Calculated properties

a mean-field microkinetic model on optB88-vdW//rev-vdW-DF2 (worse than guessing on published processes) gives thermal atomic layer deposition of iridium on the Ir(111) surface from Ir(MeCp)(chd) followed by O2 and then NH3 (doses: 10 Pa for 2 s then 100 Pa for 10 s then 100 Pa for 10 s, with 5 s purges, chd: 1,3-cyclohexadiene) (remark: this model missed its lab check; the model has no sink for the precursor's carbon, so any that stays limits growth; self-limited growth, with solid C favoured) a net Ir GPC at 100 °C of 1.0 atoms/nm². optB88-vdW//rev-vdW-DF2 predicts that the reaction PH3* → PH2* + H* on Al/Ru-terminated RuAl(110) (remark: the same calculation in rev-vdW-DF2 missed its lab check; the saddle is mainly another motion than the bond's breaking) has an activation energy (E_a) relative to the adsorbed reactant state of 0.09 eV and an E_TS relative to the gas-phase reactant of -1.59 eV. HSE06 hybrid DFT predicts that Hg substituting for Si in zinc-blende SiGe (space group F-43m, No. 216) (an ordered alloy, charge -1, spin 1/2, about Cs symmetry, nucleus: Si with 4 Ge at 2.40 Å, 5.97 Å from the atom with the most spin, mean of 2 alike) (remark: sensitive to the k-mesh) has a ∫(ρ↑ − ρ↓) dV over the atom's Voronoi cell of 0.016 electrons, a s contribution to the site's PAW-sphere spin magnetisation of 0.001 electrons and a p-projected spin magnetization within the atom's PAW sphere of 0.006 electrons. RPBE//rev-vdW-DF2 predicts that the dissociation of adsorbed Al(C2H5)3Cl into adsorbed Al(C2H5)2Cl and C2H5 on the Al-terminated Ni2Al3(10-11) surface (remark: this method puts whole depositions too far uphill) has a ΔE of reaction with adsorbates at infinite separation of -0.76 eV.